Simulation summary

Cs₂LiIrCl₆ in P3̄m1 | r²SCAN+rVV10 shifted to the HSE06 gap | direct absorption onset at α = 1 μm⁻¹: 3.80 eV | calculated energy difference ΔE (absorption onset minus band gap): 0.24 eV | direct absorption onset at α = 10 μm⁻¹: 5.54 eV | direct absorption coefficient at 589 nm: 0.00 per μm | ideal PCE at 0.5 μm absorber thickness (direct transitions only): 0.4 %
Li₄FeVTe₂O₁₂ in P1 | r²SCAN+U shifted to the HSE06 gap | direct absorption onset at α = 1 μm⁻¹: 2.92 eV | calculated energy difference ΔE (absorption onset minus band gap): 0.19 eV | direct absorption onset at α = 10 μm⁻¹: 3.38 eV | direct absorption coefficient at 589 nm: 0.00 per μm | ideal PCE at 0.5 μm absorber thickness (direct transitions only): 5.5 %
GaTiF₆ in P1̄ | r²SCAN+U shifted to the HSE06 gap | direct absorption onset at α = 1 μm⁻¹: 5.07 eV | calculated energy difference ΔE (absorption onset minus band gap): 1.82 eV | direct absorption onset at α = 10 μm⁻¹: 7.83 eV | direct absorption coefficient at 589 nm: 0.00 per μm | ideal PCE at 0.5 μm absorber thickness (direct transitions only): 0.6 %
C₆H₄N₂S₃ in Cc | r²SCAN+rVV10 shifted to the HSE06 gap | direct absorption onset at α = 1 μm⁻¹: 3.96 eV | calculated energy difference ΔE (absorption onset minus band gap): 0.05 eV | direct absorption onset at α = 10 μm⁻¹: 4.57 eV | direct absorption coefficient at 589 nm: 0.00 per μm | ideal PCE at 0.5 μm absorber thickness (direct transitions only): 0.0 %
KTlPu₂Cl₈ in P2/m | r²SCAN+rVV10 shifted to the HSE06 gap | direct absorption onset at α = 1 μm⁻¹: 3.18 eV | calculated energy difference ΔE (absorption onset minus band gap): 0.17 eV | direct absorption onset at α = 10 μm⁻¹: 5.50 eV | direct absorption coefficient at 589 nm: 0.00 per μm | ideal PCE at 0.5 μm absorber thickness (direct transitions only): 1.7 %
RbIF4 in C2/c | r²SCAN shifted to the HSE06 gap | direct absorption onset at α = 1 μm⁻¹: 4.85 eV | calculated energy difference ΔE (absorption onset minus band gap): 0.21 eV | direct absorption onset at α = 10 μm⁻¹: 6.55 eV | direct absorption coefficient at 589 nm: 0.00 per μm | ideal PCE at 0.5 μm absorber thickness (direct transitions only): 0.0 %
Mg₁₄ZnVO₁₆ in Pmmm | r²SCAN+U shifted to the HSE06 gap | direct absorption onset at α = 1 μm⁻¹: 5.12 eV | calculated energy difference ΔE (absorption onset minus band gap): 2.23 eV | direct absorption onset at α = 10 μm⁻¹: 5.22 eV | direct absorption coefficient at 589 nm: 0.00 per μm | ideal PCE at 0.5 μm absorber thickness (direct transitions only): 0.2 %
strontium metavanadate in P3̄1m | r²SCAN shifted to the HSE06 gap | direct absorption onset at α = 1 μm⁻¹: 3.06 eV | calculated energy difference ΔE (absorption onset minus band gap): 0.06 eV | direct absorption onset at α = 10 μm⁻¹: 3.38 eV | direct absorption coefficient at 589 nm: 0.00 per μm | ideal PCE at 0.5 μm absorber thickness (direct transitions only): 3.8 %
KGaSn₂F₈ in P1̄ | r²SCAN shifted to the HSE06 gap | direct absorption onset at α = 1 μm⁻¹: 5.11 eV | calculated energy difference ΔE (absorption onset minus band gap): 0.29 eV | direct absorption onset at α = 10 μm⁻¹: 5.65 eV | direct absorption coefficient at 589 nm: 0.00 per μm | ideal PCE at 0.5 μm absorber thickness (direct transitions only): 0.0 %
lanthanum orthoantimonate in P2₁/c | r²SCAN shifted to the HSE06 gap | direct absorption onset at α = 1 μm⁻¹: 4.39 eV | calculated energy difference ΔE (absorption onset minus band gap): 0.34 eV | direct absorption onset at α = 10 μm⁻¹: 4.93 eV | direct absorption coefficient at 589 nm: 0.00 per μm | ideal PCE at 0.5 μm absorber thickness (direct transitions only): 0.0 %
NaInUCl6 in P-31c | r²SCAN+U shifted to the HSE06 gap | direct absorption onset at α = 1 μm⁻¹: 2.89 eV | calculated energy difference ΔE (absorption onset minus band gap): 0.15 eV | direct absorption onset at α = 10 μm⁻¹: 5.27 eV | direct absorption coefficient at 589 nm: 0.00 per μm | ideal PCE at 0.5 μm absorber thickness (direct transitions only): 5.0 %
K₂CdCr₂O₈·2H₂O in P1̄ | r²SCAN shifted to the HSE06 gap | direct absorption onset at α = 1 μm⁻¹: 4.30 eV | calculated energy difference ΔE (absorption onset minus band gap): 0.16 eV | direct absorption onset at α = 10 μm⁻¹: 4.39 eV | direct absorption coefficient at 589 nm: 0.00 per μm | ideal PCE at 0.5 μm absorber thickness (direct transitions only): 0.0 %
K3AuH4 in Pmmn | r²SCAN shifted to the HSE06 gap | direct absorption onset at α = 1 μm⁻¹: 3.16 eV | calculated energy difference ΔE (absorption onset minus band gap): 0.14 eV | direct absorption onset at α = 10 μm⁻¹: 3.48 eV | direct absorption coefficient at 589 nm: 0.00 per μm | ideal PCE at 0.5 μm absorber thickness (direct transitions only): 2.9 %
C2H5ClN4 in P21/c | r²SCAN+rVV10 shifted to the HSE06 gap | direct absorption onset at α = 1 μm⁻¹: 5.77 eV | calculated energy difference ΔE (absorption onset minus band gap): 0.01 eV | direct absorption onset at α = 10 μm⁻¹: 5.99 eV | direct absorption coefficient at 589 nm: 0.00 per μm | ideal PCE at 0.5 μm absorber thickness (direct transitions only): 0.0 %
LiFeV(P₂O₇)₂ in P1 | r²SCAN+U shifted to the HSE06 gap | direct absorption onset at α = 1 μm⁻¹: 3.29 eV | calculated energy difference ΔE (absorption onset minus band gap): 0.27 eV | direct absorption onset at α = 10 μm⁻¹: 3.89 eV | direct absorption coefficient at 589 nm: 0.00 per μm | ideal PCE at 0.5 μm absorber thickness (direct transitions only): 2.1 %
potassium tetrafluorogallate in Cmcm | r²SCAN shifted to the HSE06 gap | direct absorption onset at α = 1 μm⁻¹: 8.28 eV | calculated energy difference ΔE (absorption onset minus band gap): 0.32 eV | direct absorption onset at α = 10 μm⁻¹: 8.95 eV | direct absorption coefficient at 589 nm: 0.00 per μm | ideal PCE at 0.5 μm absorber thickness (direct transitions only): 0.0 %
CoCO3 in Pnma | r²SCAN+U shifted to the HSE06 gap | direct absorption onset at α = 1 μm⁻¹: 4.83 eV | calculated energy difference ΔE (absorption onset minus band gap): 0.08 eV | direct absorption onset at α = 10 μm⁻¹: 4.99 eV | direct absorption coefficient at 589 nm: 0.00 per μm | ideal PCE at 0.5 μm absorber thickness (direct transitions only): 0.0 %
SrAc₂HfO₆ in R3 | r²SCAN shifted to the HSE06 gap | direct absorption onset at α = 1 μm⁻¹: 5.58 eV | calculated energy difference ΔE (absorption onset minus band gap): 0.33 eV | direct absorption onset at α = 10 μm⁻¹: 6.31 eV | direct absorption coefficient at 589 nm: 0.00 per μm | ideal PCE at 0.5 μm absorber thickness (direct transitions only): 0.0 %
SnMoF₅ in C2/c | r²SCAN+U shifted to the HSE06 gap | direct absorption onset at α = 1 μm⁻¹: 4.19 eV | calculated energy difference ΔE (absorption onset minus band gap): 0.34 eV | direct absorption onset at α = 10 μm⁻¹: 4.70 eV | direct absorption coefficient at 589 nm: 0.00 per μm | ideal PCE at 0.5 μm absorber thickness (direct transitions only): 0.0 %
C₈H₁₂ClN₃O₃S in P2₁ | r²SCAN+rVV10 shifted to the HSE06 gap | direct absorption onset at α = 1 μm⁻¹: 4.01 eV | calculated energy difference ΔE (absorption onset minus band gap): 0.02 eV | direct absorption onset at α = 10 μm⁻¹: 4.57 eV | direct absorption coefficient at 589 nm: 0.00 per μm | ideal PCE at 0.5 μm absorber thickness (direct transitions only): 0.0 %
NaPO3NH3 in P63 | r²SCAN shifted to the HSE06 gap | direct absorption onset at α = 1 μm⁻¹: 8.16 eV | calculated energy difference ΔE (absorption onset minus band gap): 1.09 eV | direct absorption onset at α = 10 μm⁻¹: 8.60 eV | direct absorption coefficient at 589 nm: 0.00 per μm | ideal PCE at 0.5 μm absorber thickness (direct transitions only): 0.0 %
SrCa₂WN₄ in Pmn2₁ | r²SCAN shifted to the HSE06 gap | direct absorption onset at α = 1 μm⁻¹: 3.86 eV | calculated energy difference ΔE (absorption onset minus band gap): 0.13 eV | direct absorption onset at α = 10 μm⁻¹: 4.28 eV | direct absorption coefficient at 589 nm: 0.00 per μm | ideal PCE at 0.5 μm absorber thickness (direct transitions only): 0.2 %
Sr₃SmRhO₆ in R3̄c | r²SCAN shifted to the HSE06 gap (remark: 4f levels left out) | direct absorption onset at α = 1 μm⁻¹: 4.06 eV | calculated energy difference ΔE (absorption onset minus band gap): 0.11 eV | direct absorption onset at α = 10 μm⁻¹: 4.30 eV | direct absorption coefficient at 589 nm: 0.00 per μm | ideal PCE at 0.5 μm absorber thickness (direct transitions only): 0.0 %
Ra2BiTaO6 in R-3 | r²SCAN shifted to the HSE06 gap | direct absorption onset at α = 1 μm⁻¹: 3.88 eV | calculated energy difference ΔE (absorption onset minus band gap): 0.08 eV | direct absorption onset at α = 10 μm⁻¹: 4.34 eV | direct absorption coefficient at 589 nm: 0.00 per μm | ideal PCE at 0.5 μm absorber thickness (direct transitions only): 0.2 %
C₁₂H₁₆B₂CaO₆ in P1̄ | r²SCAN+rVV10 shifted to the HSE06 gap | direct absorption onset at α = 1 μm⁻¹: 5.19 eV | calculated energy difference ΔE (absorption onset minus band gap): 0.04 eV | direct absorption onset at α = 10 μm⁻¹: 5.50 eV | direct absorption coefficient at 589 nm: 0.00 per μm | ideal PCE at 0.5 μm absorber thickness (direct transitions only): 0.0 %
copper pyroarsenate in C2/c | r²SCAN shifted to the HSE06 gap | direct absorption onset at α = 1 μm⁻¹: 4.31 eV | calculated energy difference ΔE (absorption onset minus band gap): 0.12 eV | direct absorption onset at α = 10 μm⁻¹: 4.55 eV | direct absorption coefficient at 589 nm: 0.00 per μm | ideal PCE at 0.5 μm absorber thickness (direct transitions only): 0.0 %
K₂PdH₂F₈ in P2₁/c | r²SCAN shifted to the HSE06 gap | direct absorption onset at α = 1 μm⁻¹: 4.38 eV | calculated energy difference ΔE (absorption onset minus band gap): 0.14 eV | direct absorption onset at α = 10 μm⁻¹: 5.98 eV | direct absorption coefficient at 589 nm: 0.00 per μm | ideal PCE at 0.5 μm absorber thickness (direct transitions only): 0.0 %
CsRbV₂Br₈ in R3̄ | r²SCAN+U+rVV10 shifted to the HSE06 gap | direct absorption onset at α = 1 μm⁻¹: 3.27 eV | calculated energy difference ΔE (absorption onset minus band gap): 0.05 eV | direct absorption onset at α = 10 μm⁻¹: 3.37 eV | direct absorption coefficient at 589 nm: 0.00 per μm | ideal PCE at 0.5 μm absorber thickness (direct transitions only): 2.1 %
MgFeV(P₂O₇)₂ in P1 | r²SCAN+U shifted to the HSE06 gap | direct absorption onset at α = 1 μm⁻¹: 2.88 eV | calculated energy difference ΔE (absorption onset minus band gap): 0.01 eV | direct absorption onset at α = 10 μm⁻¹: 4.45 eV | direct absorption coefficient at 589 nm: 0.00 per μm | ideal PCE at 0.5 μm absorber thickness (direct transitions only): 2.8 %
defect antifluorite Li₆CoO₄ | r²SCAN+U shifted to the HSE06 gap | direct absorption onset at α = 1 μm⁻¹: 4.60 eV | calculated energy difference ΔE (absorption onset minus band gap): 0.22 eV | direct absorption onset at α = 10 μm⁻¹: 4.72 eV | direct absorption coefficient at 589 nm: 0.00 per μm | ideal PCE at 0.5 μm absorber thickness (direct transitions only): 0.0 %
C₁₅H₁₃Cl₂N₅Zn in C2/c | r²SCAN+rVV10 shifted to the HSE06 gap | direct absorption onset at α = 1 μm⁻¹: 3.56 eV | calculated energy difference ΔE (absorption onset minus band gap): 0.03 eV | direct absorption onset at α = 10 μm⁻¹: 3.56 eV | direct absorption coefficient at 589 nm: 0.00 per μm | ideal PCE at 0.5 μm absorber thickness (direct transitions only): 1.0 %
LiU3O8 in Amm2 | r²SCAN+U shifted to the HSE06 gap | direct absorption onset at α = 1 μm⁻¹: 3.67 eV | calculated energy difference ΔE (absorption onset minus band gap): 0.22 eV | direct absorption onset at α = 10 μm⁻¹: 4.53 eV | direct absorption coefficient at 589 nm: 0.00 per μm | ideal PCE at 0.5 μm absorber thickness (direct transitions only): 0.8 %